Computed values

Calculations on Mg at the Σ5 [001] symmetric tilt grain boundary with (210) boundary plane in fcc Cu (with 1.17 solute atoms per square nanometre) with RPBE (remark: the same calculation in r2SCAN missed its lab check) yield a segregation energy from its most stable site in bulk Cu (negative if bound) (most stable site) of -0.50 eV.
Calculations on a recoiling Si atom in SiGe (space group F-43m) (bonded to 4 Ge, 144-atom cell at 0 K, kicked along [1 1 0.17], 28° from pointing at a bonded neighbour, on a line that passes 0.5 Å from the Si atom 3.9 Å ahead, one trajectory after a recoil of 22.6 eV) with DFT (r2SCAN) (remark: not checked against measurements) yield an energy stored in the relaxed damage of 2.96 eV.
Calculations on a free-standing (100) film of 6 cation layers cut from monoclinic (P21/c) HfO2 (2×1 cell, bare) with r²SCAN+rVV10 (remark: not checked against measurements) yield a surface stress along the cell's 10.37 Å edge (positive if tensile) of 0.73 N/m, a surface stress perpendicular to the cell's 10.37 Å edge (positive if tensile) of -0.35 N/m and a magnitude of the shear surface stress along the cell's 10.37 Å edge of 0.01 N/m.
Calculations on an O atom (neighbours Ga at 1.85 Å (which has 4 O), Ga at 1.94 Å (5 O), Ga at 2.01 Å (5 O)) in a-Ga-Zn-O (cation ratio Ga:Zn = 1:1) (defect-free, melt-quenched sample 2) with r²SCAN ΔSCF (remark: not checked against measurements; a learned potential made the glass) yield a core-level O 1s binding-energy shift (relative to its element's mean in the defect-free film) of -0.03 eV.
Calculations on surface decomposition of RuF4* to RuF3* + F* on the Al termination of RuAl(100) with RPBE//rev-vdW-DF2 (remark: further bonds break past the saddle) yield an activation barrier from the adsorbed reactant of 0.47 eV.
Calculations on the reaction N-SiH2I* + NH2 → N-SiHI* + NH3 (hydrogen abstraction by a radical; following N-H* + SiH2I2 → N-SiH2I* + HI; the grafted Si is bonded to one NH of the surface) on β-Si3N4(0001) with 6.0 NH2 and 6.0 NH per nm² (1.50 nm² cell) with transition-state theory on HSE06-D3(BJ)//r²SCAN+rVV10 with a CCSD(T) cluster correction (remark: not checked against measurements) yield a log10 of the rate of crossing the barrier in s⁻¹ (from the gas at 1 Torr, per free site, 100 °C) of 2.4, a log10 of the rate of crossing the barrier in s⁻¹ (from the gas at 1 Torr, per free site, 200 °C) of 2.6, a log10 of the rate of crossing the barrier in s⁻¹ (from the gas at 1 Torr, per free site, 300 °C) of 2.8, a log10 of the rate of crossing the barrier in s⁻¹ (from the gas at 1 Torr, per free site, 400 °C) of 2.9, a log10 of the rate constant of crossing the barrier in s⁻¹ (from the adsorbed state, 100 °C) of 8.8 and a log10 of the rate constant of crossing the barrier in s⁻¹ (from the adsorbed state, 200 °C) of 9.4.
Calculations on CaCu4In (space group F-43m) with LAK (remark: not checked against measurements) yield a product ρλ of resistivity and mean free path (constant mean free path) of 11.9 ×10⁻¹⁶ Ω m².
With r²SCAN+rVV10 on rev-vdW-DF2 geometries, we obtain for an ordered monolayer of the carboxylic acid C12H24O3 (R-COOH → RCOO* + ½ H2, R = 11-hydroxyundecyl) on bare Ru(0001) (3.97 molecules per nm², 1 per cell) (remark: not checked against measurements) a reaction energy per molecule (from the uncoated surface and the gas, negative if favourable) of -2.38 eV and a work function of the uncoated surface of 5.17 eV.
Calculations on one He atom in non-crystalline HfAl2O5 (single-cell bottleneck in a ring containing 2 aluminum, 2 hafnium and 4 oxygen atoms, center-to-nearest-atom distance 1.59 Å in the pristine glass, closest approach 1.99 Å between He and O) with r²SCAN+rVV10 (remark: not checked against measurements; a learned potential made the glass) yield a barrier to permeation (highest point of the easiest path through the glass, relative to the free gas) of 1.67 eV, a barrier to diffusion (highest point of the easiest path through the glass, relative to the lowest site) of 1.40 eV and a zero-point correction to the barrier to permeation of 0.08 eV.
With PBEsol ΔSCF on r²SCAN+rVV10 geometries, we obtain for a surface Si atom (bonded to 3 Si, and to F of the adsorbate; 2.0 Å below the adsorbate-free surface's top heavy atom) beside reacted HfF4 (turned into ClF4Hf (with Cl from the slab, on Si)) on silicon (100) surface in the 2×1 reconstruction with one chlorine atom bonded to each dimer atom (areal coverage of 0.85 per square nanometer) (remark: its lab check passed, but had no case like this; other products may be lower) a core-level Si 2p3/2 binding energy (from the vacuum level of the adsorbate-free surface, calibrated to one measured line) of 106.16 eV and a core-level Si 2p3/2 binding-energy shift (relative to the substrate's own line) of 1.16 eV.
Calculations on Cl_O in amorphous In-Ga-Zn-O (In:Ga:Zn = 3:2:1) (mean over sites, Fermi level at the conduction band minimum, against ½Cl2 and ½O2) with hybrid DFT (HSE06) (remark: a learned potential made the glass; not checked against measurements; some of its traps are shallow in r2SCAN, and may ionise in a larger cell) yield a formation energy (charge -1) of 3.65 eV.
Calculations on electron ionization of gaseous Co(SiCl3)(CO)3 with neutral loss of Co(CO)3 to leave SiCl3⁺ and 2 free electrons with ωB97M-V//ωB97X-D3(BJ) (remark: not checked against measurements; the double hybrid and the other functionals disagree) yield a thermochemical threshold energy at 0 K of 9.97 eV.
Calculations on the gas-phase dissociation TaMeCl3 → TaMeCl2 + Cl with ωB97M-V//ωB97X-D3(BJ) (remark: not checked against measurements; a ground state's spin is unsure) yield a bond dissociation energy at 0 K of 4.64 eV.
Calculations on missing O atom with H added, near the boundary of amorphous HfO2 on amorphous In3GaZn2O8 (0.8 Å deep in a-HfO2, measured from interface 1) with hybrid DFT (HSE06) (remark: one site in one model; the defect moves or rebonds away from this site; a lower structure may be missing; the passivant doesn't stay bonded at the defect; not checked against measurements) yield a passivation reaction energy (negative if exothermic) exchanging atoms with H2 molecules (Fermi level at mid-gap of amorphous In3GaZn2O8) of -1.08 eV.
Calculations on tetrakis(dimethylamido)hafnium adsorbed on a full inhibitor layer of acetylacetone (enol) (bound by Hacac → C5H7O2* + ½ H2; 2.7 per nm²) on clean W(110) (1.48 nm² periodic slab, gas held at 10 Pa) with transition-state theory on r²SCAN+rVV10 (remark: not checked against measurements; with estimated vibrations) yield a log10 of the equilibrium fractional coverage by the intact molecule, ignoring reactions (250 °C) of -8.6.
With a collision-limit estimate on PBE0-D3(BJ), we obtain for the gas-phase reaction Mg(tBu)2 → Mg(tBu) + tBu (remark: not checked against measurements) a log10 of an upper bound on the high-pressure rate constant in s⁻¹ (200 °C) of 1.4, a log10 of an upper bound on the high-pressure rate constant in s⁻¹ (300 °C) of 4.6 and a log10 of an upper bound on the high-pressure rate constant in s⁻¹ (400 °C) of 6.9.
With optB88-vdW//rev-vdW-DF2, we obtain for CH3C(CH2)NH2 on the (111) surface of rhodium (remark: the same calculation in rev-vdW-DF2 missed its lab check) an adsorption energy (negative if bound) of -1.86 eV and a formation energy (against CH4(g), NH3(g) and H2(g)) of 1.36 eV.
With B3LYP-D4/C-PCM, we obtain for the aqueous cleavage of the Si-O bond of Si(NH2)3-OSiH3 (a cluster model of silicon oxynitride) by HF2⁻ (3 further explicit waters, etchant at 1 mol/L, associative path) (remark: this method missed its lab check; probably overstates the barrier, as another protonated group would leave first) a Gibbs energy rise at 25 °C (between the two points that set ωB97M-V's barrier) of 79.0 kJ/mol.
With DFT (r2SCAN), we obtain for an O atom (bonded to 3 In and 1 Ga at 1.85 to 2.32 Å) in a-In-Ga-O (cation ratio In:Ga = 3:1) (defect-free, melt-quenched sample 4) (remark: such values missed their lab check; a learned potential made the glass) a quadrupole coupling C_Q of ¹⁷O of -2.52 MHz and a field-gradient asymmetry η of 0.54.
Calculations on Ca-Si co-doped wurtzite GaN with 12.5% Ca and 12.5% Si on the cation sites (fully relaxed, single Ga36Ca6Si6N48 SQS, single domain) with DFT (LDA) (remark: the same calculation in r2SCAN+rVV10 missed its lab check) yield a piezoelectric constant d33 of 4.2 pm/V, a piezoelectric constant d31 of -2.0 pm/V, a piezoelectric constant d15 of -4.4 pm/V and a piezoelectric constant d33,f of a clamped film (along c) of 2.86 pm/V.
With HSE06 ΔSCF on r²SCAN geometries, we obtain for a Ga atom (with a share of the trapped electrons; neighbours O at 1.86, 1.88 and 1.92 Å; nearest metal Ga at 2.41 Å; 4.73 Å from the defect) at interstitial H (charge -1; as a hydroxyl; nearest metals Ga at 2.4 Å, Ga at 2.5 Å, Ga at 2.5 Å, Ga at 2.6 Å and Ga at 2.9 Å) in amorphous Ga2O3 (a-Ga2O3) (remark: not checked against measurements; a learned potential made the glass; metals trap two of the electrons, and in HSE06 such forms are almost never as stable as charge +1; without the cell's charged background, about 0.2 eV higher per unit of positive charge) a core-level Ga 2p binding-energy shift (relative to its element's mean in the defect-free film) of -0.31 eV.
Calculations on the (11-20) PSF in zinc(II) oxide (space group P6_3mc) (R = 1/2[1-101]) with DFT (r2SCAN) (remark: not checked against measurements) yield a fault energy of 522 mJ/m².
Calculations on the removal of one surface atom as H2O(g) on rearranged F-bearing amorphous SiO2 surface at an adsorbed HF coverage of 5.5 nm⁻² (simulation cell with a 1.45 nm² cross-section parallel to the surface) with r²SCAN+rVV10 (remark: not checked against measurements; a rebuilt layer, which a real surface needn't reach; an upper bound; one patch of a glass that a learned potential made) yield a removal energy (at the easiest site found, with any ligands taken from the surface) of 0.69 eV.
With DFT (PBEsol), we obtain for pseudomorphic Hf on Mg(0001) (remark: the same calculation in r2SCAN+rVV10 missed its lab check on wetting) an energy per atom to add monolayer 1 from the unstrained bulk metal (negative if it wets) of 1.02 eV, an energy per atom to add monolayer 2 from the unstrained bulk metal of -0.30 eV, an energy per atom to add monolayer 3 from the unstrained bulk metal of 0.08 eV, a change in surface energy from the first monolayer, against the bulk metal of 1.87 J/m², a binding energy per atom of the first monolayer against free atoms (positive if bound) of 6.04 eV and an energy per atom to bury the first monolayer under the substrate's top layer of -0.54 eV.
Calculations on Rh on Si's site in 4H-SiC (space group P63mc) (on the hexagonal site of Si, net spin 1 μB at charge 0 and 2 μB at charge -1) with r²SCAN + one-dimensional multiphonon theory with HSE06 coupling (remark: from an extrapolated curve; other routes probably dominate; such values missed their lab check badly, and real capture can be far faster) yield a direct multiphonon capture cross-section at 300 K (electron capture at charge 0) of 1.3e-16 cm² and a direct multiphonon capture cross-section at 300 K (hole capture at charge -1) of 2.3e-23 cm².
With rev-vdW-DF2, we obtain for the loss of one H atom from adsorbed CH3C(CH)(CH3)NH2 to the Ni(111) surface, leaving CH3C(C)(CH3)NH2* and H* (remark: not checked against measurements) a reaction energy (each species adsorbed separately) of -0.27 eV.
Calculations on Ni5Al3 (amorphous) (liquid-quenched, without atomic vibrations) with PBEsol + Kubo-Greenwood (remark: the same calculation in r2SCAN missed its lab check on glasses; a learned potential made the glass) yield a residual resistivity of 86.8 μΩ cm.
With DFT (PBEsol), we obtain for 4H-structured LaYO3 (at zero stress) (remark: not checked against measurements; the 4H hexagonal cell is probably only metastable; the 4H hexagonal cell is partly reconstructed; the 4H hexagonal cell's phonons weren't tested) an energy relative to the perovskite phase of 397.1 meV per formula unit.
With r²SCAN-D4//ωB97X-D3(BJ), we obtain for the gas-phase dissociative ionization e⁻ + SbO(OH)2 → SbO(OH) + OH⁺ + 2 e⁻ (remark: not checked against measurements) a thermochemical threshold energy at 0 K of 14.90 eV.
Calculations on a Zn atom (bonded to 4 O; 3.05 Å from the defect) at an O vacancy (charge +2; the missing O was bonded to 3 In and 1 Zn; nearest metals In at 2.2 Å, In at 2.4 Å, Zn at 2.5 Å, In at 2.5 Å and Zn at 3.1 Å) in amorphous InGaZnO4 (a-InGaZnO4) with HSE06 on r²SCAN geometries (remark: such values missed their lab check; a learned potential made the glass) yield a quadrupole coupling C_Q of ⁶⁷Zn of -16.5 MHz.
Calculations on polar orthorhombic (Pca21) Hf0.5Zr0.5O2 with Y on 6.25% of the cation sites and Ta on 6.25% of the cation sites (coherently strained (001) film, -2% biaxial, disorder represented by one Hf14Zr14Y2Ta2O64 quasirandom cell, single ferroelectric domain, 1-axis long, 3-axis parallel to the fluorite-referenced polarization) with DFT (PBEsol) (remark: not checked against measurements) yield a piezoelectric constant e33 of -0.83 C/m², a piezoelectric constant e31 of -0.85 C/m², a piezoelectric constant e32 of -1.57 C/m², a piezoelectric constant e15 of -0.02 C/m² and a piezoelectric constant e24 of 0.90 C/m².
Calculations on the reaction Si-CH3 + CH3OH → Si-OCH3 + CH4 of one molecule with one Si-CH3 bond in organosilica glass (SiCOH) with Si:CH3 = 3:2 (model composition Si27C18O45H54) (average of 3 typical bonds) with r²SCAN+rVV10 (remark: this method missed its lab check on reaction energies; the glass is a bond-switching model) yield a reaction energy (from the free gas and the empty glass, with the by-product removed to the gas, negative if favourable) of -1.27 eV.